DFT (r2SCAN) run on Zn5Se4S in R3m finished: shear modulus = 31.0 GPa, Young's modulus = 80.7 GPa, Poisson ratio = 0.30, density = 5.08 g/cm³, hydrostatic bulk modulus = 67.5 GPa, universal anisotropy index = 0.83
r2SCAN+rVV10 run on TaCrTe4 in C2/m finished: shear modulus = 19.2 GPa, Young's modulus = 47.5 GPa, Poisson ratio = 0.23, density = 7.42 g/cm³, hydrostatic bulk modulus = 26.3 GPa, universal anisotropy index = 2.1
DFT (r2SCAN) run on BeO in F-43m finished: shear modulus = 166 GPa, Young's modulus = 399 GPa, Poisson ratio = 0.20, density = 3.04 g/cm³, hydrostatic bulk modulus = 225 GPa, universal anisotropy index = 0.77; vs measured: BeO (P63mc): shear modulus 165 GPa (polycrystal, 293 K), Young's modulus 400 GPa (fiber); BeO (hexagonal, P63mc): Poisson's ratio 0.26 (ceramic, 99.5% pure); BeO (wurtzite, P63mc): density 3.02 g/cm³ (ceramic, 298 K), bulk modulus 224 GPa
DFT (r2SCAN) run on Pd4Y5Si6 in Immm finished: shear modulus = 68.2 GPa, Young's modulus = 171 GPa, Poisson ratio = 0.26, density = 6.11 g/cm³, hydrostatic bulk modulus = 117 GPa, universal anisotropy index = 0.08
DFT (r2SCAN) run on AlCoNb6 in Pm-3 finished: shear modulus = 76.8 GPa, Young's modulus = 201 GPa, Poisson ratio = 0.31, density = 7.94 g/cm³, hydrostatic bulk modulus = 177 GPa, universal anisotropy index = 0.35
r2SCAN+rVV10 run on InBa2SbP in P2_1/m finished: shear modulus = 12.0 GPa, Young's modulus = 31.6 GPa, Poisson ratio = 0.32, density = 4.96 g/cm³, hydrostatic bulk modulus = 29.5 GPa, universal anisotropy index = 0.66
DFT (r2SCAN) run on Al2Zn2Sc in I4/mmm finished: shear modulus = 56.2 GPa, Young's modulus = 140 GPa, Poisson ratio = 0.25, density = 4.48 g/cm³, hydrostatic bulk modulus = 91.6 GPa, universal anisotropy index = 0.11
r2SCAN+rVV10 run on Sr5In2As6 in Pbam finished: shear modulus = 32.6 GPa, Young's modulus = 79.6 GPa, Poisson ratio = 0.22, density = 5.05 g/cm³, hydrostatic bulk modulus = 47.8 GPa, universal anisotropy index = 0.07
r2SCAN+U+rVV10 run on Fe2BiSi2O9 in P1 finished: shear modulus = 38.3 GPa, Young's modulus = 96.7 GPa, Poisson ratio = 0.26, density = 4.97 g/cm³, hydrostatic bulk modulus = 55.2 GPa, universal anisotropy index = 3.2
r2SCAN+rVV10 run on Cr2SbTe6 in P-31m finished: shear modulus = 22.3 GPa, Young's modulus = 57.9 GPa, Poisson ratio = 0.30, density = 6.61 g/cm³, hydrostatic bulk modulus = 47.9 GPa, universal anisotropy index = 1.2
DFT (r2SCAN) run on C15 NaPt2 in Fd-3m finished: shear modulus = 72.5 GPa, Young's modulus = 185 GPa, Poisson ratio = 0.28, density = 13 g/cm³, hydrostatic bulk modulus = 140 GPa, universal anisotropy index = 0.28
r2SCAN+rVV10 run on PaCl4 in I41/amd finished: shear modulus = 21.4 GPa, Young's modulus = 54.7 GPa, Poisson ratio = 0.28, density = 4.71 g/cm³, hydrostatic bulk modulus = 36.8 GPa, universal anisotropy index = 1.6; vs measured: density 4.72 g/cm³ (tetragonal)